methylated amorphous SiO2 with 2.8 × 10¹⁴ Si-CH3/cm² and 1.4 × 10¹⁴ OH/cm² (SiOCH model), (1-ethyl-1,4-cyclohexadiene)(ethylbenzene)ruthenium adsorbed on a full inhibitor layer of bis(dimethylamino)dimethylsilane (bound by SiMe2(NMe2)2 + H* → SiC4H12N* + C2H7N; 0.7 per nm²), 1.45 nm² cell by transition-state theory on r2SCAN+rVV10 (remark: not checked against measurements; one patch of a glass that a learned potential made; the slab may have a lower form; with estimated vibrations) => log10[k_des,mol (s⁻¹)] at 150 °C 11.9
amorphous Al2O3 with 7.2 OH/nm², tetrakis(dimethylamido)molybdenum adsorbed on a full inhibitor layer of (dimethylamino)trimethylsilane (bound by SiMe3(NMe2) + H* → SiC3H9* + C2H7N; 2.7 per nm²), 1.11 nm² cell by transition-state theory on HSE06-D3(BJ)//r2SCAN+rVV10 (remark: not checked against measurements; one patch of a glass that a learned potential made; the slab has a lower form; with estimated vibrations) => log10[k_des,mol (s⁻¹)] at 150 °C 11.0, log10[k_des,mol (s⁻¹)] at 250 °C 12.5
clean (111) facet of Pt, tetrakis(dimethylamido)hafnium adsorbed on a full inhibitor layer of butanethiol (bound by BuSH → C4H9S* + ½ H2; 5.4 per nm²), 1.67 nm² cell by transition-state theory on optB88-vdW//r2SCAN+rVV10 (remark: not checked against measurements; with estimated vibrations) => log10[k_des,mol (s⁻¹)] at 150 °C 10.7, log10[k_des,mol (s⁻¹)] at 250 °C 12.3
clean TiN(100) surface, bis(ethylbenzene)molybdenum adsorbed on a full inhibitor layer of butylphosphonic acid (bound by BuPO3H2 → PC4H10O3* + ½ H2; 5.6 per nm²), 1.78 nm² cell by transition-state theory on optB88-vdW//r2SCAN+rVV10 (remark: not checked against measurements; with estimated vibrations) => log10[k_des,mol (s⁻¹)] at 150 °C 11.1, log10[k_des,mol (s⁻¹)] at 250 °C 12.5
clean (110) facet of W, HfI4 adsorbed on a full inhibitor layer of acetic acid (bound by AcOH → C2H3O2* + ½ H2; 7.4 per nm²), less one molecule per cell,, 1.48 nm² cell by transition-state theory on optB88-vdW//r2SCAN+rVV10 (remark: not checked against measurements; with estimated vibrations) => log10[k_des,mol (s⁻¹)] at 150 °C 11.3, log10[k_des,mol (s⁻¹)] at 250 °C 12.5
beta-Si3N4 (0001) with 6.0 OH and 6.0 NH groups per nm², H2 adsorbed on a full inhibitor layer of bis(dimethylamino)dimethylsilane (bound by SiMe2(NMe2)2 + H* → SiC4H12N* + C2H7N; 2.0 per nm²), 1.50 nm² cell by transition-state theory on rev-vdW-DF2//r2SCAN+rVV10 (remark: r2SCAN+rVV10 missed its lab check on layers' densities and losses; the slab has a lower form) => log10[k_des,mol (s⁻¹)] at 150 °C 11.4, log10[k_des,mol (s⁻¹)] at 250 °C 11.4, log10[k_des,mol (s⁻¹)] at 350 °C 11.3, log10[k_des,mol (s⁻¹)] at 450 °C 11.2
clean (0001) facet of Ru, HfCl4 adsorbed on a full inhibitor layer of hexanethiol (bound by HexSH → C6H13S* + ½ H2; 5.7 per nm²), less one molecule per cell,, 1.57 nm² cell by transition-state theory on rev-vdW-DF2//r2SCAN+rVV10 (remark: not checked against measurements; with estimated vibrations) => log10[k_des,mol (s⁻¹)] at 150 °C 12.5
clean (111) facet of Cu, tetrakis(dimethylamido)hafnium adsorbed on a full inhibitor layer of benzotriazole (bound by benzotriazole → C6H4N3* + ½ H2; 4.7 per nm²), less one molecule per cell,, 1.48 nm² cell by transition-state theory on r2SCAN+rVV10 (remark: not checked against measurements; with estimated vibrations) => log10[k_des,mol (s⁻¹)] at 150 °C 12.6
m-ZrO2(-111) hydroxylated with 4.5 bridging OH nm⁻², tricarbonyl(trimethylenemethane)ruthenium adsorbed on a full inhibitor layer of trimethoxy(propyl)silane (bound by Si(nPr)(OMe)3 + H* → SiC5H13O2* + CH4O; 2.3 per nm²), 1.33 nm² cell by transition-state theory on r2SCAN+rVV10 (remark: not checked against measurements; with estimated vibrations) => log10[k_des,mol (s⁻¹)] at 150 °C 12.7
Cl-passivated Si(100)-2×1 with each dimer atom bonded to one Cl, AsH3 adsorbed, 1.18 nm² cell by transition-state theory on optB88-vdW//r2SCAN+rVV10 (remark: not checked against measurements) => log10[k_des,mol (s⁻¹)] at 150 °C 12.7, log10[k_des,mol (s⁻¹)] at 250 °C 13.0, log10[k_des,mol (s⁻¹)] at 350 °C 13.1, log10[k_des,mol (s⁻¹)] at 450 °C 13.1
amorphous HfO2 with 6.7 OH/nm², tetrakis(dimethylamido)hafnium adsorbed on a full inhibitor layer of hexafluoroacetylacetone (enol) (bound by Hhfac + OH* → C5HO2F6* + H2O; 2.5 per nm²), 1.19 nm² cell by transition-state theory on r2SCAN+rVV10 (remark: not checked against measurements; one patch of a glass that a learned potential made; with estimated vibrations) => log10[k_des,mol (s⁻¹)] at 150 °C 12.3
clean (110) facet of Mo, Mo(CO)6 adsorbed on a full inhibitor layer of 2,2,6,6-tetramethyl-3,5-heptanedione (enol) (bound by Hthd → C11H19O2* + ½ H2; 1.3 per nm²), 1.54 nm² cell by transition-state theory on r2SCAN+rVV10 (remark: not checked against measurements; it binds more strongly between the inhibitors; with estimated vibrations) => log10[k_des,mol (s⁻¹)] at 150 °C 12.4
amorphous Ta2O5 with 4.7 OH/nm², tetrakis(dimethylamido)hafnium adsorbed on a full inhibitor layer of acetic acid (bound by AcOH + OH* → C2H3O2* + H2O; 3.9 per nm²), less one molecule per cell,, 1.27 nm² cell by transition-state theory on rev-vdW-DF2//r2SCAN+rVV10 (remark: not checked against measurements; one patch of a glass that a learned potential made; the slab has a lower form; with estimated vibrations) => log10[k_des,mol (s⁻¹)] at 150 °C 12.3
AlN(0001) with 0.75 ML NH2 + 0.25 ML NH3 on the surface Al atoms, tetrakis(dimethylamido)hafnium adsorbed, 1.00 nm² cell by transition-state theory on r2SCAN+rVV10 (remark: not checked against measurements; the polar slab has an unscreened field) => log10[k_des,mol (s⁻¹)] at 150 °C 11.8
Cu2O(100) with 5.6 bridging OH per nm² (a model of copper's native oxide), tetrakis(dimethylamido)hafnium adsorbed on a full inhibitor layer of butylphosphonic acid (bound by BuPO3H2 + OH* → PC4H10O3* + H2O; 5.6 per nm²), less one molecule per cell,, 1.43 nm² cell by transition-state theory on HSE06-D3(BJ)//r2SCAN+rVV10 (remark: not checked against measurements; the reference layer relaxed to a lower form; with estimated vibrations) => log10[k_des,mol (s⁻¹)] at 150 °C 11.7